Experimentally, unstrained Mn3Ge (D0_22, I4/mmm) has a saturation moment per atom of 0.23 μB (298 K, composition Mn3.4Ge). r2SCAN+rVV10 gives D019 Mn3Ge (-1.2% biaxial strain in the (11-20) plane) a magnetic moment per atom of 2.54 Bohr magnetons per atom.
mBJ predicts that double perovskite barium manganese tungstate (Fm-3m, cubic) (remark: not the ground state) has a magnetic moment per atom of 0.50 Bohr magnetons per atom.
DFT (LDA) gives the Mo-Pt compound MoPt3 (Pm-3m, cubic) a magnetic moment per atom of 0.02 Bohr magnetons per atom.
DFT-r2SCAN predicts that Cs2MoOF5 (I4mm, tetragonal) (-2.4% biaxial strain in the (001) plane) has a magnetic moment per atom of 0.11 Bohr magnetons per atom.
DFT-r2SCAN predicts that the Mn-Ru-Al compound Mn2RuAl3 (P4/mmm, tetragonal) has a magnetic moment per atom of 1.03 Bohr magnetons per atom.
HLE16 gives Mn3ZnS2Te2 (Pm, monoclinic) (+1.2% shear strain between [001] and [010]) a magnetic moment per atom of 0.00 Bohr magnetons per atom.
LDA+U predicts that NdNi4Cd (F-43m) has a magnetic moment per atom of 0.49 Bohr magnetons per atom.
As measured, FePd3 (Cu3Au type, Pm-3m) has a saturation moment per atom of 1.06 μB (300 K). rVV10 predicts that the Fe-Pd compound FePd3 (P4/mmm, tetragonal) has a magnetic moment per atom of 0.00 Bohr magnetons per atom.